Calculated properties

Hg₄SSe₂Te [R3m], under biaxial strain of -0.75% in the (101̄0) plane
functional: r²SCAN
remark: doubtful: the k-mesh, or the interpolation on it, may be too coarse
shortest distance from Te to its first shell of neighbours: 2.777 Å

InGa₅Te₃Se₃ [Cm]
functional: r2SCAN+D3(BJ)
shortest distance from Te to its first shell of neighbours: 2.633 Å
longest distance from Te to its first shell of neighbours: 2.817 Å

ZrTeSe₄ [C2/m]
functional: HSE06+D3
shortest distance from Te to its first shell of neighbours: 2.753 Å
longest distance from Te to its first shell of neighbours: 2.766 Å

Sn₅CdTe₆ (tin cadmium telluride) [C2/m]
functional: r²SCAN
shortest distance from Te to its first shell of neighbours: 3.094 Å
longest distance from Te to its first shell of neighbours: 3.224 Å

TlRbLi₂TeSe [Pm]
functional: GGA-PBEsol
shortest distance from Te to its first shell of neighbours: 2.765 Å
longest distance from Te to its first shell of neighbours: 2.897 Å

Be₄Mg₂SeTe₅ [Cm]
functional: r²SCAN
shortest distance from Te to its first shell of neighbours: 2.404 Å
longest distance from Te to its first shell of neighbours: 2.776 Å

CdHgZn₂Te₄ (cadmium mercury zinc telluride) [Pm]
functional: HSE
shortest distance from Te to its first shell of neighbours: 2.664 Å
longest distance from Te to its first shell of neighbours: 2.831 Å

CrBi₄Te₇ (chromium bismuth telluride) [C2/m]
functional: GGA-PBEsol
shortest distance from Te to its first shell of neighbours: 2.693 Å
longest distance from Te to its first shell of neighbours: 3.329 Å

Cd₅Hg₃Se₆Te₂ [R3m], uniaxial strain ∥ [11̄00]: -1.5%
functional: r²SCAN
remark: doubtful: the k-mesh, or the interpolation on it, may be too coarse
shortest distance from Te to its first shell of neighbours: 2.783 Å